First-principles data

Formula; Space group; System; Functional; Remark; Result
bare (0001) face of ruthenium; -; "RuO4 adsorbed on a full inhibitor layer of butanethiol (bound by BuSH → C4H9S* + ½ H2; 5.7 per nm²), 1.57 nm² of surface per supercell"; transition-state theory on r2SCAN+rVV10; "not checked against measurements; each molecule is taken to wait as the bound ion; it binds more strongly between the inhibitors; the adsorbed precursor is ionized, so this holds only at about one per cell; with estimated vibrations"; "Arrhenius activation energy for molecular desorption (250 °C) 1.12 eV; log10 of the prefactor of molecular desorption in s⁻¹ at 250 °C 15.4; log10 of the molecular desorption rate constant in s⁻¹ at 150 °C 2.1; log10 of the molecular desorption rate constant in s⁻¹ at 250 °C 4.6; log10 of the molecular desorption rate constant in s⁻¹ at 350 °C 6.3"
antipolar orthorhombic Pbca Hf0.5Zr0.5O2 with a dysprosium cation fraction of 18.8% and a compensating oxygen-vacancy concentration of 4.69% of O sites; -; zero pressure, one Hf13Zr13Dy6O61 SQS; r2SCAN+rVV10; "not checked against measurements; the antipolar phase is strongly distorted; a more distorted form of the stress-free antipolar phase is lower"; "smallest pseudocubic lattice constant 5.102 Å; intermediate edge length of the pseudocubic cell 5.148 Å; longest pseudocubic axis 5.224 Å"
HCl on Co/Si-terminated CoSi(100) with 8.5 preadsorbed Cl atoms/nm²; -; slab area 1.17 × 10⁻¹⁴ cm² per cell; RPBE//rev-vdW-DF2; "the same calculation in rev-vdW-DF2 missed its lab check on clean surfaces; the surface itself rearranges; it binds differently on the clean surface"; change in adsorption energy relative to the clean surface (positive = weaker binding) 0.09 eV
polar o-phase (Pca21) ZrO2 (101) film with 8 layers of metal ions and vacuum on both sides; -; bulk polarization along c, 1×2 supercell, OH⁻ on the positive termination and H⁺ on the negative one, each at a coverage of 1 per 74 Å² cell; r2SCAN+rVV10; not checked against measurements; "effective coordination number (ECN) in cation layer 1, counting from the positively polarised face 5.2; effective coordination number (ECN) in cation layer 2, counting from the positively polarised face 6.5; effective coordination number (ECN) in cation layer 3, counting from the positively polarised face 6.7; effective coordination number (ECN) in cation layer 4, counting from the positively polarised face 6.6; effective coordination number (ECN) in cation layer 5, counting from the positively polarised face 6.7; effective coordination number (ECN) in cation layer 6, counting from the positively polarised face 6.7"
two-atom system of uncharged Ti and Re in free space; -; lowest potential curve found, separated-atom asymptote set to zero; scalar-relativistic LDA; "not checked against measurements; lacks spin-orbit coupling, which matters here"; "interaction energy ΔE_int at 1.6 Å -3.158 eV; interaction energy ΔE_int at 1.8 Å -5.800 eV; interaction energy ΔE_int at 2 Å -5.971 eV"
aluminium nitride (AlN); -; Li-on-Al substitution (LiAl); DD-RSH-CAM; -; "max. stable charge state q 4 e; q_min (lowest stable charge state) -2 e"
adsorbate-free Mo (110) facet; -; Mo atom (bonded to 6 F) of intact adsorbed MoF6, coverage = 0.89/nm2; RPBE ΔSCF on r2SCAN+rVV10 geometries; "not checked against measurements; at best metastable, as a reacted form is lower; about the mean of a spin-split line; less sure for a transition metal in a compound"; XPS chemical shift of Mo 3d5/2 vs. Mo bonded to 6 F in MoF6(g) (adsorbate-free surface work function added) -8.56 eV
carborundum (SiC); P63mc; 4H, under hydrostatic tensile stress; r2SCAN meta-GGA; -; "E_strain at 12% mean linear strain 675.2 meV per atom; E_strain at 14% mean linear strain 869.2 meV per atom; E_strain at 16% mean linear strain 1073.5 meV per atom; E_strain at 18% mean linear strain 1284.9 meV per atom"
two-atom system of uncharged Ge and Hg in free space; -; lowest-energy state found, zero impact parameter, as a function of c.m. collision energy; scalar-relativistic Hartree-Fock; not checked against measurements; "minimum internuclear distance at a collision energy of 1 eV 2.223 Å; minimum internuclear distance at a collision energy of 3 eV 1.988 Å; minimum internuclear distance at a collision energy of 10 eV 1.706 Å; minimum internuclear distance at a collision energy of 30 eV 1.445 Å; minimum internuclear distance at a collision energy of 100 eV 1.169 Å; minimum internuclear distance at a collision energy of 300 eV 0.929 Å"
GeAsSe; Pnna; Si at an interstitial site (Si_i); HSE06 hybrid DFT; -; "Si–Se nearest-neighbour bond length for charge +4 2.31 Å; Si–As nearest-neighbour bond length for charge +2 2.36 Å; Si–As nearest-neighbour bond length for charge +1 2.34 Å"
tungsten silicide (WSi2); I4/mmm; vacancy-assisted La migration, substitutional on the Si site, paired with V_Si; r2SCAN meta-GGA; -; "q_Bader(La) at the transition state 0.81 e; transition-state lanthanum magnetic moment 0.0 μB; saddle-point relaxation volume 16.9 Å³; d_min(La-W) at the TS 2.50 Å; d_min(La-Si) at the TS 2.73 Å"
T-phase (P42/nmc) HfO2 (101) film with 8 layers of metal ions and vacuum on both sides; -; clean slab, indexed to a 3.6 × 3.6 × 5.2 Å bulk cell; one-shot HSE06 on r2SCAN+rVV10 orbitals and geometries; "this method missed its lab check; the k-mesh can miss a band edge"; ionisation potential from the bulk valence band maximum averaged over the two faces 8.34 eV
tungstenite (tungsten disulphide); P63/mmc; Sn-on-S substitution (SnS); r2SCAN+rVV10 with HSE06 band edges; a charge may not be stable; max. stable charge state q 1 e
regular B-N bond near the interface of h-BN on monolayer WSe2; -; 1.9 Å into the h-BN from interface 1, total charge 0, reaction: among the atoms of B-N + H2, a step that breaks H-H and forms B-H and N-H; HSE06+D3(BJ); "one path at one site in one model; a more direct path may be much lower; may include a change elsewhere in the stack; not checked against measurements"; "Ea,fwd 1.81 eV; backward barrier 0.51 eV"
indium gallium zinc oxide (InGaZnO4); P2/m; H at an interstitial site (H_i), ordered-cation model, ground-state structure for each q; HSE06 hybrid DFT; not checked against measurements; "E_f(strained) − E_f(unstrained) for q = +1 at EF = E_VBM, hydrostatic ΔV/V0 = -1.5% 98 meV; E_f(strained) − E_f(unstrained) for q = +1 at EF = E_VBM, hydrostatic ΔV/V0 = +1.5% -94 meV; formation enthalpy change of the defect in charge state +1 with -2% equibiaxial strain in the (001) plane, Fermi energy at the valence-band edge -102 meV; formation enthalpy change of the defect in charge state +1 with +2% equibiaxial strain in the (001) plane, Fermi energy at the valence-band edge 133 meV; ΔE^f (q = +1, EF = Ev, σ ∥ [100], ε = -1%) -2 meV; ΔE^f (q = +1, EF = Ev, σ ∥ [100], ε = +1%) 0 meV"
Ni(dmap)2 adsorbed on Ni-terminated δ-Ni2Si(100) (axes b < a < c) precovered with 5.1 I per nm²; -; 1.57 nm² cell, dmap: 1-dimethylamino-2-propoxide; optB88-vdW//rev-vdW-DF2; "the same calculation in rev-vdW-DF2 missed its lab check on clean surfaces; it binds differently on the clean surface"; change in adsorption energy relative to the clean surface (positive = weaker binding) 1.38 eV
single N-for-S substitution in a freestanding 2H-MoS2 monolayer strained in plane to εxx = εyy = −2%; -; -; rev-vdW-DF2; such values missed their lab check; "(1+/0) defect level above the top of the valence band -0.28 eV; (1+/0) defect level below the bottom of the conduction band 2.09 eV; defect level ε(+1/0) with respect to the vacuum level -6.34 eV; (0/1−) defect level above the top of the valence band 0.77 eV; (0/1−) defect level below the bottom of the conduction band 1.04 eV; defect level ε(0/-1) with respect to the vacuum level -5.29 eV"
gaseous HfCp2Me⁺; -; singlet, cation of: bis(cyclopentadienyl)(methyl)hafnium; ωB97X-D3(BJ); -; "shortest centre–ligand Hf–C bond distance 2.209 Å; longest centre–ligand distance r_max(Hf–C) 2.468 Å; θ(C-Hf-Cp) 111 degrees; ∠Cp–Hf–Cp 138 degrees"
GeSi3; P-4m2; Sr-on-Ge substitution (SrGe), ordered alloy; r2SCAN with HSE06 band edges; this method missed its lab check on levels; "zero-phonon line (ZPL) for hole capture at q = -1 0.58 eV; Franck-Condon shift dFC for capture of a hole by a center of charge -1 0.10 eV; mean phonon energy of the q → q + 1 hole-capture transition with q = -1 27 meV; lower bound on the Huang–Rhys factor S for hole capture in charge state -1 3.6; classical energy barrier for hole capture by multiphonon emission at charge -1 0.59 eV; emission FWHM at room temperature for hole capture in charge state -1 0.17 eV"
Ti(CH3CH(CH3)O)3(NH) adsorbed on N/Ti-terminated TiN(100); -; -; rev-vdW-DF2; -; "longest C-O bond length in the adsorbate 1.43 Å; r(Ti–N) within the adsorbate 1.89 Å"
amorphous HfO2 on amorphous In2O3; -; model's 30 In atoms bonded to six O in the amorphous In2O3 in a stack; PBEsol on HSE06 geometries; "atoms' shifts narrowly missed their lab check; one small model of the interface"; "mean initial-state ΔBE(In 3d) relative to the a-In2O3 interior average -0.09 eV; lowest initial-state shift ΔEB of the In 3d level relative to its mean in the interior of the amorphous In2O3 -0.49 eV; upper end of the range of initial-state In 3d binding-energy shifts from the average line inside the a-In2O3 0.22 eV"
cerium-doped tetragonal-phase HfO2 (P42/nmc), doping level 6.25% of cation sites; -; zero pressure, one Hf30Ce2O64 SQS; r2SCAN meta-GGA; the same calculation in r2SCAN+rVV10 missed its lab check; total energy difference with respect to the polar Pca2_1 polymorph 69.7 meV per formula unit
CuCl adsorbed on Cu(111); -; -; rev-vdW-DF2; -; "adsorption zero-point energy difference, adsorbed minus free state 0.02 eV; q_ads (Bader) -0.26 e; ΔΦ (after minus before adsorption) at one adsorbate per 0.9 nm² 0.14 eV; upper end of the adsorbate's harmonic vibrational spectrum 274 cm⁻¹"
the reaction Al(N(CH3)2)(Me-amd)* → Al(Me-amd)* + N(CH3)2* on Al/Ir-terminated IrAl(110); -; Me-amd: N,N'-dimethylacetamidinate; rev-vdW-DF2; -; "dTS(Al-N), breaking bond 3.00 Å; imaginary frequency of the transition state (magnitude, rigid slab) 83 cm⁻¹; transition-state net Bader charge of the adsorbate 0.61 e; zero-point energy correction to the forward activation energy -0.05 eV"
gallium zinc oxide (amorphous, 2 Ga per 1 Zn); -; "O atom (bonded to 2 Ga and 1 Zn; to 3 Ga and 1 Zn without the defect; 3.86 Å from the defect) at interstitial H (charge +1; as a hydroxyl; nearest metals Zn at 2.3 Å, Ga at 2.4 Å, Zn at 2.6 Å, Zn at 2.8 Å and Ga at 3.1 Å)"; r2SCAN meta-GGA; "such values missed their lab check; a learned potential made the glass"; "¹⁷O quadrupole coupling C_Q (eQV_zz/h) -3.43 MHz; electric-field-gradient (EFG) asymmetry η 0.78"
AlN (wurtzite), Sr content 4.17% and Ti content 4.17% of cation sites; -; zero pressure, one Al44Sr2Ti2N48 SQS; r2SCAN+rVV10; -; "average Born effective charge of Al perpendicular to the c axis 2.57 e; mean BEC of Al along c 2.72 e; average Born effective charge of Sr perpendicular to the c axis 2.33 e; mean BEC of Sr along c 2.30 e; average Born effective charge of Ti perpendicular to the c axis 3.27 e; mean BEC of Ti along c 3.78 e"
indium zinc oxide (amorphous, 1 In per 2 Zn); -; O atom (bonded to 5 Zn at 2.02 to 2.26 Å), pristine, quenched model 2; r2SCAN meta-GGA; "such values missed their lab check; a learned potential made the glass"; "¹⁷O quadrupole coupling C_Q (eQV_zz/h) 1.98 MHz; electric-field-gradient (EFG) asymmetry η 0.55"
amorphous multicomponent oxide with In, Ga and Zn cations in a mole ratio of 3:1:1; -; "In atom (bonded to 4 O; to 5 O without the defect; 2.62 Å from the defect) at an O vacancy holding two H (charge +2; as one H on metal and a hydroxyl; the missing O was bonded to 3 In and 1 Ga; nearest metals Ga at 1.7 Å, In at 2.3 Å, In at 2.6 Å, In at 2.9 Å and In at 3.3 Å)"; LAK on r2SCAN geometries; "such values missed their lab check, which had only other elements; a learned potential made the glass"; ¹¹⁵In nuclear quadrupole coupling constant (C_Q) 232 MHz
cation-terminated In0.5Ga0.5As(001)/Al2O3 heterostructure; -; "In atom (bonded to 3 As at 2.68 to 2.75 Å and 1 In at 3.07 Å; 2.1 Å from the defect's centre; 6.8 Å into the In0.5Ga0.5As from the interface) at an As vacancy (charge +1; 7.9 Å into the In0.5Ga0.5As from the interface) in a stack"; PBEsol ΔSCF on HSE06 geometries; "atoms' shifts narrowly missed their lab check; one small model of the interface; the alloy is an ordered stand-in"; "In 3d CLS vs. the mean BE in the defect-free In0.5Ga0.5As interior 0.11 eV; indium 3d chemical shift excluding final-state screening, referred to the average photoemission line inside the In0.5Ga0.5As without the defect 0.23 eV; In 3d final-state shift vs. the average peak position in the interior of the pristine In0.5Ga0.5As -0.12 eV"
BHCl adsorbed on the Rh (111) facet; -; -; rev-vdW-DF2; -; "shortest B-Rh distance (adsorbate B, surface Rh) 2.11 Å; shortest Cl-Rh distance (adsorbate Cl, surface Rh) 2.41 Å; r(B–H) within the adsorbate 1.21 Å; r(B–Cl) within the adsorbate 1.91 Å"
SiO2 on Si(001); -; Si dangling bond (backed by three Si, a model of the Pb1 centre) with As in place of the Si near the interface, 0.7 Å into the Si from interface 2; HSE06 hybrid DFT; "one site in one model; shallow levels aren't counted"; q for all EF within the Si band gap 0.00 e
CsCl-type RuAl(110) on both sides of 11 atomic planes of N-terminated rock-salt TiN(111); -; layers given from bottom to top, coincidence supercell of 6:10:6 surface cells, strain ≤ 1.6%, close-packed directions rotated by 19° then 19° from one crystal to the next; r2SCAN meta-GGA; "this method missed its lab check; an idealized interface; it has moments that may be an artifact"; interfacial work of adhesion, TiN to upper RuAl 2.75 J m⁻²